Task: estimate the optB88-vdW result for Li1 Ru3 Si2 (P4/mmm, no. 123) (constrained to the Ru3ZnSi2 lattice).
Answer: theoretical E_g 0.00 eV

Task: estimate the DFT (LDA) result for Ba8SbP3 (Amm2) (remark: doubtful: it includes the strain energy of another functional's geometry).
Answer: ΔE_f -0.83 eV atom⁻¹

Q: What does DFT (r2SCAN) give for Al2 In1 Sn1 (Fm-3m, no. 225) (constrained to the InGa2Sn lattice)?
A: The mean nearest-neighbor separation is 3.092 angstrom and the average distance from the Al site to its 8 nearest neighbors is 3.092 angstrom.

Q: What does DFT (LDA) give for CaAlSnH (P3m1)?
A: The theoretical smallest direct gap is 1.224 eV.

Task: estimate the DFT (PBEsol) result for Fe1 Ga1 Sn1 (F-43m, no. 216) (remark: not the ground state; doubtful; without LO-TO splitting).
Answer: highest phonon wavenumber at q = 0 (without LO–TO splitting) 211 1/cm

Task: estimate the DFT (PBEsol) result for SrCu2Ge (R-3m) (on the lattice of SrCu2Sn).
Answer: ρ_0λ within the basal plane 17.49 10⁻¹⁶ Ω m² and out-of-plane (c-axis) ρλ product 39.95 10⁻¹⁶ Ω m²

Q: What does PET-OMat-S (machine-learned potential) give for Mo3 Ta1 Ti2 (P4mm, no. 99)?
A: The minimum optical phonon frequency ω_min at the Γ point (imaginary modes negative) is 49.71 1/cm.

Q: What does G0W0+BSE give for Al1 Cl6 Li1 Rb2 (Fm-3m, no. 225)?
A: The binding energy of the lowest zero-momentum exciton is 0.915 eV and the BSE refractive index at 589 nm is 1.733.

Q: What does r2SCAN+D3(BJ) give for Hg3 S1 Se3 Te2 Zn3 (Cm, no. 8)?
A: The V/N is 26.9 Å^3/atom.

Task: estimate the DFT (PBEsol) result for YBiO4 (I41/amd) (remark: without LO-TO splitting).
Answer: highest phonon wavenumber at q = 0 (without LO–TO splitting) 688 1/cm

Task: estimate the SevenNet-l3i5 (machine-learned potential) result for Cu2 Ge1 Pr2 Sn1 (P-6m2, no. 187).
Answer: single-crystal elastic constant C44 31.81 GPa, VRH Poisson's ratio 0.316, polycrystalline longitudinal sound velocity 3.806 km/s, aggregate shear-wave velocity V_S 1.972 km/s and elastic-constant Debye temperature T_D 231.8 K

Q: What does vdW-DF-cx give for K4 Li1 Na3 S2 Se2 (Fmm2, no. 42)?
A: The hole conductivity effective mass (directional harmonic mean) is 1.403 mₑ and the ΔH_mix relative to K2Li2SSe (P4mm) and K2Na2SSe (P4mm) is 11.61 meV/atom.